With r²SCAN + SOC, we obtain for C2H7BaO8P (space group P21/c, No. 14) a VB spin splitting of 0.00 meV, a coefficient α of the SOC-induced valence-band spin splitting of 0.00 eV Å, a SOC-induced conduction-band spin splitting of 0.00 meV and a conduction-band spin-splitting coefficient α of 0.00 eV Å.